First-principles data

We ran PBEsol+D3(BJ) on SrGaAl (No. 187) and found that its D(E) averaged from about 0.4 eV below to about 0.4 eV above E_F is 0.518 states/eV per atom.
We ran AM05 on a neutral Pd_Zn center in PdZnAl4 (No. 23) (biaxially strained by -1.2% in the (100) plane, cell of 24 atoms) and found that its D(E) averaged from about 0.4 eV below to about 0.4 eV above E_F is 0.353 states/eV per atom.
When a neutral Sn_In center in Ag5InSnSb (No. 25) (32-site supercell) is calculated with GGA-PBEsol, the D(E) averaged from about 0.4 eV below to about 0.4 eV above E_F is 0.322 states/eV per atom.
When a neutral C vacancy in Si7C (P-43m) (32-atom cell) is calculated with revTPSS, the D(E) averaged from about 0.4 eV below to about 0.4 eV above E_F is 0.252 states/eV per atom.
We ran GGA-PBE on hafnium indium carbide MAX phase and found that its D(E) averaged from about 0.4 eV below to about 0.4 eV above E_F is 0.275 states/eV per atom.
We ran GGA-PBE on a Sb_Ge center in ordered Sn0.5Ge0.5 (No. 164) (1 in every 18 substituted) and found that its D(E) averaged from about 0.4 eV below to about 0.4 eV above E_F is 0.225 states/eV per atom.
We ran GGA-PBEsol on a Zn_Al center (site 3 of 5) in NiCuAl5 (No. 160) (1 in every 20 substituted) and found that its D(E) averaged from about 0.4 eV below to about 0.4 eV above E_F is 0.385 states/eV per atom.
We ran GGA-PBEsol on a W_Ta center in TiNb2TaC4 (No. 10) (1 in every 4 substituted) and found that its D(E) averaged from about 0.4 eV below to about 0.4 eV above E_F is 0.340 states/eV per atom.
When Ge3Si2C (No. 8) is calculated with GGA-PBE, the D(E) averaged from about 0.4 eV below to about 0.4 eV above E_F is 0.114 states/eV per atom.
We ran DFT-LDA on a P_As center (site 1 of 2) in Al4NAs2Sb (No. 25) (1 in every 8 substituted) and found that its D(E) averaged from about 0.4 eV below to about 0.4 eV above E_F is 0.097 states/eV per atom.
When a neutral V_Mo center in NbMoSe4 (No. 187) (24-site supercell) is calculated with GFN1-xTB (tight binding) (remark: doubtful: it relaxed to a cell whose proportions differ from the given one's by over 8%), the D(E) averaged from about 0.4 eV below to about 0.4 eV above E_F is 0.850 states/eV per atom.
We ran r²SCAN on a neutral H interstitial in Nb2C (P-3m1) (under -1% of biaxial strain in the (0001) plane, 27-atom cell) and found that its D(E) averaged from about 0.4 eV below to about 0.4 eV above E_F is 0.356 states/eV per atom.
We ran r²SCAN on Ga3Al3N5As (No. 8) and found that its D(E) averaged from about 0.4 eV below to about 0.4 eV above E_F is 0.038 states/eV per atom.
We ran GGA-PBE on an Au_Pt center in PtHgIn (No. 131) (doped with 25% gold) (remark: doubtful: the k-mesh, or the interpolation on it, may be too coarse) and found that its D(E) averaged from about 0.4 eV below to about 0.4 eV above E_F is 0.383 states/eV per atom.
When TaMoN2 (P63/mmc) is calculated with r²SCAN, the D(E) averaged from about 0.4 eV below to about 0.4 eV above E_F is 0.267 states/eV per atom.
We ran GGA-PBE on a Hf_In center in ordered In0.5Al0.5Sb (No. 25) (1 in every 8 substituted) and found that its D(E) averaged from about 0.4 eV below to about 0.4 eV above E_F is 0.451 states/eV per atom.
We ran GGA-PBEsol on PbGe (No. 216) and found that its D(E) averaged from about 0.4 eV below to about 0.4 eV above E_F is 0.175 states/eV per atom.
We ran BLYP on a Mo_W center in bcc wolfram (1 in every 32 substituted) and found that its D(E) averaged from about 0.4 eV below to about 0.4 eV above E_F is 0.494 states/eV per atom.
When a Pd_Ru center in SiRu (No. 123) (-0.8% biaxial strain in the (001) plane, 1/16 doping) is calculated with GGA-PBEsol, the D(E) averaged from about 0.4 eV below to about 0.4 eV above E_F is 0.266 states/eV per atom.
We ran GGA-PBE on a neutral V_As center in tetragonal diiron arsenide (No. 129) (24-site supercell) and found that its D(E) averaged from about 0.4 eV below to about 0.4 eV above E_F is 0.932 states/eV per atom, its spin polarization P close to the Fermi level is -41.99 %, its cell spin magnetic moment is 29.47 μ_B and its largest single-site spin moment (m_max) is 2.618 μ_B.
When a Ca_Sr center in SrCd (No. 221) (1 in every 16 substituted) is calculated with optB88-vdW, the D(E) averaged from about 0.4 eV below to about 0.4 eV above E_F is 0.730 states/eV per atom.
When TiMoCo2Si2 (Pmn21) is calculated with GGA-PBE, the D(E) averaged from about 0.4 eV below to about 0.4 eV above E_F is 0.661 states/eV per atom.
When a Ga_Si center (site 1 of 2) in CoPtGeSi (No. 6) (doped with 12.5% gallium) is calculated with DFT-LDA, the D(E) averaged from about 0.4 eV below to about 0.4 eV above E_F is 0.364 states/eV per atom.
When a W_Ta center in TaPbSe2 (No. 187) (doped with 11.1% tungsten) is calculated with r²SCAN (remark: doubtful), the D(E) averaged from about 0.4 eV below to about 0.4 eV above E_F is 0.306 states/eV per atom.